DFT results

formula & symmetry & case & method & CQ(⁶⁹Ga) [MHz] & spin density integrated over the atom's Voronoi cell [electrons] \\
\hline
wurtzite GaN & P63mc & Sc on Ga's site next to a vacancy of Ga, charge 0, spin 3/2, about Cs symmetry, nucleus: Ga with 4 N at 1.93 to 1.95 Å, 1.93 Å from the atom with the most spin, mean of 2 alike & r2SCAN on HSE06 geometries & 10.4 & -0.007 \\